Simulation summary

| Compound | Space group | System | Theory | Remark | Result |
|---|---|---|---|---|---|
| TaWAl6 | C2/m | - | rev-vdW-DF2 | doubtful: it includes the strain energy of another functional's geometry | formation energy from the elements -0.2 eV per atom |
| Mo3AlC2 MAX phase | - | - | hybrid DFT (HSE06) | without LO-TO splitting | highest phonon wavenumber at q = 0 (without LO–TO splitting) 667 cm^-1 |
| Sc3PtGaAl2SnGe | Ima2, No. 46 | - | MS-PBEl | - | density of electronic states g(E) within roughly 0.4 eV on either side of the Fermi level 0.450 states/eV per atom |
| Ba2FeCu3Ga10 | Cm, No. 8 | at 7.5 GPa | DFT (PBEsol) | - | density of electronic states g(E) within roughly 0.4 eV on either side of the Fermi level 0.367 states/eV per atom |
| Zr5Al3 | I4/mcm, No. 140 | -0.75% uniaxial strain along [001] | EAM (force field) | - | elastic strain energy 0.427 meV atom⁻¹; tension-positive uniaxial stress -0.846 GPa |
| Mo4AuGeC2 | P-6m2 | -1.6% uniaxial strain along [11-20] | DFT (PBEsol) | - | density of electronic states g(E) within roughly 0.2 eV on either side of the Fermi level 0.588 states/eV per atom; elastic strain energy 2.759 meV atom⁻¹; tension-positive uniaxial stress -4.080 GPa |
| YAuZn2Ge | I4mm, No. 107 | - | WC | - | density of electronic states g(E) within roughly 0.2 eV on either side of the Fermi level 0.305 states/eV per atom |
| M-fergusonite lutetium niobate | - | - | HSE06+BSE | doubtful | ground-state direct-exciton binding energy 0.833 eV; lowest bright exciton energy 4.976 eV; refractive index at 589 nm including excitonic effects 2.240 |
| Hf2NbSe6 | C2/m, No. 12 | on the lattice of Hf2VSe6 | HSE06+D3(BJ) | - | calculated bandgap energy 0.0 eV |
| CuAuInSn2 | P3m1, No. 156 | - | DFT (PBEsol) | - | formation energy from the elements 0.0 eV per atom |
| Lu8O8H7F | R3m, No. 160 | at 15 GPa | DFT (PBEsol) | - | m_e* 0.82 m0 |
| Ga4SSe5 | C2/m, No. 12 | - | PET-OMAD-S (machine-learned potential) | - | bulk modulus K 40 GPa |
| YNbSe4 | I41/a | at 4 GPa | hybrid DFT (HSE06) | - | a-axis length 6.454 Å; unit-cell edge length c 14.21 Å; mass density 5.583 g cm⁻³; ⟨d_NN⟩ 2.475 Å; shortest Nb–X distance (X in the first shell) 2.392 Å; maximum first-shell bond length around niobium 2.392 Å |
| C10H6Cl2AgI4N2 | P-1 | - | r2SCAN+D3(BJ)-ATM | - | density of electronic states g(E) within roughly 0.4 eV on either side of the Fermi level 0.114 states/eV per atom |
| C20Cl14N4 | P-1 | at 3 GPa | r2SCAN+D3(BJ) | - | m_e* 1.68 m0 |
| Zr3Pt4As4 | I-42m, No. 121 | on the lattice of Zr3Pt4Sb4 | r2SCAN+D3(BJ) | - | m_e* 0.12 m0 |
| Sr2Zn2As3 | C2/m, No. 12 | -1.2% biaxial strain in the (001) plane | hybrid DFT (HSE06) | - | calculated minimum direct band gap 0.728 eV |
| YbScRh2Te2 | P-4m2, No. 115 | -0.5% biaxial strain in the (001) plane | DFT (r2SCAN) | - | V/N 21 Å³/atom |
| CaLa2Ni4Ga2 | C2/m, No. 12 | +2.25% shear strain between [001] and [010] | MACE-MPA-0 (machine-learned potential) | - | elastic strain energy 0.754 meV atom⁻¹; tangential stress 0.554 GPa |
| LaNaSeSO8 | P3m1, No. 156 | - | evGW@r2SCAN | - | calculated minimum direct band gap 8.710 eV |
| sulphur | P-1, No. 2 | - | HSE12s | - | calculated minimum direct band gap 3.361 eV |
| GdAgO2 | R-3m | - | hybrid DFT (HSE06) | - | net spin moment 1.8 μB/atom |
| ZnSc2HfO6 | P-6m2, No. 187 | - | DFT (PBEsol) | - | formation energy from the elements -3.0 eV per atom |
| Rh4Co5Ni | P-6m2 | - | DFT (r2SCAN) | - | net spin moment 1.3 μB/atom |